Computed values

hexagonal BN, hydrogen in an interstitial position paired with a nitrogen-on-boron antisite, at the measured lattice, charge 0, spin 1/2, about Cs symmetry, nucleus: N with 1 N at 1.40 Å and 2 B at 1.44 to 1.48 Å, 1.4 Å from the atom with the most spin, mean of 2 alike
functional: HSE06
¹⁴N principal hyperfine coupling constant (smallest in magnitude): -4.85 MHz
intermediate-magnitude principal value of the ¹⁴N hyperfine tensor: -5.71 MHz
largest-magnitude principal component of the nitrogen-14 hyperfine interaction: 5.86 MHz
part of the ¹⁴N hyperfine constant a_iso due to core-electron spin polarization: -2.74 MHz

GaN, niobium replacing gallium, charge 0, spin 1, about C3v symmetry, nucleus: N with 4 Ga at 1.94 to 1.95 Å, 4.44 Å from the atom with the most spin, mean of 6 alike
functional: HSE06
¹⁴N principal hyperfine coupling constant (smallest in magnitude): 0.64 MHz
intermediate-magnitude principal value of the ¹⁴N hyperfine tensor: 0.69 MHz
largest-magnitude principal component of the nitrogen-14 hyperfine interaction: 0.95 MHz
part of the ¹⁴N hyperfine constant a_iso due to core-electron spin polarization: -0.04 MHz

AlN, native nitrogen interstitial paired with hafnium replacing aluminum, charge +1, spin 1/2, about C1 symmetry, nucleus: N with 4 Al at 1.86 to 1.90 Å, 3.68 Å from the atom with the most spin, mean of 2 alike
functional: HSE06
¹⁴N principal hyperfine coupling constant (smallest in magnitude): 4.46 MHz
intermediate-magnitude principal value of the ¹⁴N hyperfine tensor: 4.49 MHz
largest-magnitude principal component of the nitrogen-14 hyperfine interaction: 9.38 MHz
part of the ¹⁴N hyperfine constant a_iso due to core-electron spin polarization: -1.44 MHz